DFT results

formula  case  theory  remark  base-10 logarithm of the per-site net rate in s⁻¹ at 250 °C, assuming no competing reactions  base-10 logarithm of the per-site net rate in s⁻¹ at 400 °C, assuming no competing reactions  base-10 logarithm of the per-site net rate in s⁻¹ at 550 °C, assuming no competing reactions
amorphous SiO2 with 4.1×10¹⁴ OH/cm²  reaction O-[C5H13O2Si]* + MoOCl4 → O-MoOCl3* + [C5H13O2Si]Cl at a full inhibitor layer of trimethoxy(propyl)silane (bound by Si(nPr)(OMe)3 + H* → SiC5H13O2* + CH4O; 2.8 per nm²), 1.45 nm² cell, gas at 10 Pa  transition-state theory on optB88-vdW//r2SCAN+rVV10  not checked against measurements; one patch of a glass that a learned potential made; the slab has a lower form; with estimated vibrations  -13.2  -10.5  -8.8